{"compound": "4H-SiC", "space_group": "P6_3mc, hexagonal", "system": "interstitial gold atom (Au_i), 4H polytype, charge +1", "method": "DFT-r2SCAN", "remark": "rough, as a distortion around the defect is nearly unstable; its structure depends on the supercell's size", "Au–C stretching force constant for the nearest C atom [eV/Å²]": 23.4, "k_stretch(Au–C) for the 2nd closest C atom to Au [eV/Å²]": 15.4, "Au–Si stretching force constant for the nearest Si atom [eV/Å²]": 22.6}